First-principles data

With r2SCAN meta-GGA, we obtain for BaBiVO₅ (P-1) a Ba 5p orbital occupancy per atom of 5.9, an occupied Ba 5p band center relative to the valence band maximum of -10.30 eV, a Bi 6s orbital occupancy per atom of 1.7, an occupied Bi 6s band center relative to the valence band maximum of -7.85 eV, a Bi 6p orbital occupancy per atom of 1.4 and an occupied Bi 6p band center relative to the valence band maximum of -3.12 eV.
With r2SCAN meta-GGA, we obtain for UNiB₄ (I4/mmm) a U 6d orbital occupancy per atom of 2.6, an occupied U 6d band center relative to the Fermi level of -4.20 eV, a U 5f orbital occupancy per atom of 2.8, an occupied U 5f band center relative to the Fermi level of -0.88 eV, a Ni 3d orbital occupancy per atom of 8.6 and an occupied Ni 3d band center relative to the Fermi level of -2.65 eV.
Calculations on Pd2IrSe2 (Ibam) with r2SCAN meta-GGA yield a Pd 4d orbital occupancy per atom of 9.2, an occupied Pd 4d band center relative to the Fermi level of -2.89 eV, an Ir 5d orbital occupancy per atom of 7.9, an occupied Ir 5d band center relative to the Fermi level of -3.76 eV, a Se 4p orbital occupancy per atom of 4.2 and an occupied Se 4p band center relative to the Fermi level of -5.38 eV.
With r2SCAN+rVV10, we obtain for Ag₂BiGeS₄ (Pmn2₁) an Ag 4d orbital occupancy per atom of 9.8, an occupied Ag 4d band center relative to the Fermi level of -4.54 eV, a Bi 6s orbital occupancy per atom of 1.9, an occupied Bi 6s band center relative to the Fermi level of -11.34 eV, a Bi 6p orbital occupancy per atom of 2.5 and an occupied Bi 6p band center relative to the Fermi level of -3.91 eV.
Calculations on Mg₂NbPt₃Sb₃ (Cc) with r2SCAN meta-GGA yield a Nb 4d orbital occupancy per atom of 4.2, an occupied Nb 4d band center relative to the valence band maximum of -3.06 eV, a Pt 5d orbital occupancy per atom of 9.1, an occupied Pt 5d band center relative to the valence band maximum of -4.33 eV, a Sb 5s orbital occupancy per atom of 1.7 and an occupied Sb 5s band center relative to the valence band maximum of -10.32 eV.
Calculations on SrFeSbO₅ (C2/c) with r2SCAN+U yield an O 2p orbital occupancy per atom of 5.2 and an occupied O 2p band center relative to the valence band maximum of -2.23 eV.
Calculations on YScPtGa (Amm2) with r2SCAN meta-GGA yield an Y 4d orbital occupancy per atom of 2.1, an occupied Y 4d band center relative to the Fermi level of -2.23 eV, a Sc 3d orbital occupancy per atom of 1.7, an occupied Sc 3d band center relative to the Fermi level of -1.89 eV, a Pt 5d orbital occupancy per atom of 9.0 and an occupied Pt 5d band center relative to the Fermi level of -3.50 eV.
With r2SCAN meta-GGA, we obtain for SiO2 (C2/c) a Si 3p orbital occupancy per atom of 0.9, an occupied Si 3p band center relative to the valence band maximum of -4.57 eV, an O 2p orbital occupancy per atom of 5.2 and an occupied O 2p band center relative to the valence band maximum of -2.71 eV.
Calculations on Y₃MgAg₄ (P4/mmm) with r2SCAN meta-GGA yield an Y 4d orbital occupancy per atom of 2.3, an occupied Y 4d band center relative to the Fermi level of -1.92 eV, an Ag 4d orbital occupancy per atom of 9.8 and an occupied Ag 4d band center relative to the Fermi level of -5.21 eV.
With r2SCAN meta-GGA, we obtain for CuInHfS₃ (P2₁/m) a Cu 3d orbital occupancy per atom of 9.7, an occupied Cu 3d band center relative to the valence band maximum of -2.48 eV, an In 5s orbital occupancy per atom of 1.8, an occupied In 5s band center relative to the valence band maximum of -3.31 eV, an In 5p orbital occupancy per atom of 0.9 and a Hf 5d orbital occupancy per atom of 2.7.
Calculations on AlPu₃S₆ (Cmc2₁) with r2SCAN meta-GGA yield an Al 3p orbital occupancy per atom of 1.6, a Pu 6d orbital occupancy per atom of 1.9, a Pu 5f orbital occupancy per atom of 5.3, an occupied Pu 5f band center relative to the valence band maximum of -0.79 eV, a S 3p orbital occupancy per atom of 4.6 and an occupied S 3p band center relative to the valence band maximum of -3.16 eV.
With r2SCAN+rVV10, we obtain for C₁₂H₁₆BrNO₃ (P-1) a C 2p orbital occupancy per atom of 2.8, an occupied C 2p band center relative to the valence band maximum of -4.59 eV, a H 1s orbital occupancy per atom of 0.7, an occupied H 1s band center relative to the valence band maximum of -4.87 eV, an O 2p orbital occupancy per atom of 4.5 and an occupied O 2p band center relative to the valence band maximum of -3.47 eV.
Calculations on Ca₆GaGe₂ (Immm) with r2SCAN meta-GGA yield a Ga 4s orbital occupancy per atom of 1.7, an occupied Ga 4s band center relative to the Fermi level of -5.39 eV, a Ga 4p orbital occupancy per atom of 3.5, an occupied Ga 4p band center relative to the Fermi level of -0.86 eV, a Ge 4s orbital occupancy per atom of 1.7 and an occupied Ge 4s band center relative to the Fermi level of -7.89 eV.
Calculations on TiAu₂ (I4/mmm) with r2SCAN meta-GGA yield a Ti 3d orbital occupancy per atom of 2.9, an occupied Ti 3d band center relative to the Fermi level of -2.15 eV, an Au 5d orbital occupancy per atom of 9.6 and an occupied Au 5d band center relative to the Fermi level of -5.27 eV.
With r2SCAN meta-GGA, we obtain for MgHfWO6 (P42nm) a Hf 5d orbital occupancy per atom of 1.6, an occupied Hf 5d band center relative to the valence band maximum of -3.65 eV, a W 5d orbital occupancy per atom of 3.0, an occupied W 5d band center relative to the valence band maximum of -4.69 eV, an O 2p orbital occupancy per atom of 5.0 and an occupied O 2p band center relative to the valence band maximum of -2.67 eV.
With r2SCAN meta-GGA, we obtain for La₂Pt₄CuSn₃ (P-4m2) a Cu 3d orbital occupancy per atom of 9.7, an occupied Cu 3d band center relative to the Fermi level of -2.42 eV, a Sn 5s orbital occupancy per atom of 1.4, an occupied Sn 5s band center relative to the Fermi level of -8.00 eV, a Sn 5p orbital occupancy per atom of 2.8 and an occupied Sn 5p band center relative to the Fermi level of -3.34 eV.
With r2SCAN meta-GGA, we obtain for BaAlV2O8 (P-3m1) an O 2p orbital occupancy per atom of 4.9 and an occupied O 2p band center relative to the Fermi level of -2.13 eV.
With r2SCAN meta-GGA, we obtain for Sc₃Pd₄Al₄ (Immm) a Sc 3d orbital occupancy per atom of 1.7, an occupied Sc 3d band center relative to the Fermi level of -1.98 eV, a Pd 4d orbital occupancy per atom of 9.3, an occupied Pd 4d band center relative to the Fermi level of -3.84 eV, an Al 3p orbital occupancy per atom of 2.4 and an occupied Al 3p band center relative to the Fermi level of -3.10 eV.
Calculations on EuLuCuS₃ (Cmcm) with r2SCAN meta-GGA yield a Eu 5d orbital occupancy per atom of 1.4, a Eu 4f orbital occupancy per atom of 6.9, an occupied Eu 4f band center relative to the valence band maximum of -0.09 eV, a Lu 5d orbital occupancy per atom of 2.0, a Lu 4f orbital occupancy per atom of 14 and an occupied Lu 4f band center relative to the valence band maximum of -5.79 eV.
With r2SCAN meta-GGA, we obtain for BaAgGa₂Ge (Imm2) a Ga 4p orbital occupancy per atom of 2.3, an occupied Ga 4p band center relative to the Fermi level of -3.15 eV, a Ge 4s orbital occupancy per atom of 1.4, an occupied Ge 4s band center relative to the Fermi level of -8.49 eV, a Ge 4p orbital occupancy per atom of 3.2 and an occupied Ge 4p band center relative to the Fermi level of -2.69 eV.
Calculations on Sr2Ni3PdSn4 (P-4m2) with r2SCAN meta-GGA yield a Sn 5p orbital occupancy per atom of 3.1 and an occupied Sn 5p band center relative to the Fermi level of -2.74 eV.
With r2SCAN meta-GGA, we obtain for Y₄Pt₃ (R-3) an Y 4d orbital occupancy per atom of 2.0, an occupied Y 4d band center relative to the Fermi level of -2.60 eV, a Pt 5d orbital occupancy per atom of 9.0 and an occupied Pt 5d band center relative to the Fermi level of -3.60 eV.
Calculations on BaGeB₂Se₆ (P1) with r2SCAN meta-GGA yield a Se 4p orbital occupancy per atom of 4.4 and an occupied Se 4p band center relative to the valence band maximum of -2.48 eV.
With r2SCAN+rVV10, we obtain for Y2In2SeS3 (P3m1) an Y 4d orbital occupancy per atom of 1.8, an In 5s orbital occupancy per atom of 1.8, an occupied In 5s band center relative to the valence band maximum of -3.42 eV, an In 5p orbital occupancy per atom of 0.9, a Se 4p orbital occupancy per atom of 4.6 and an occupied Se 4p band center relative to the valence band maximum of -2.88 eV.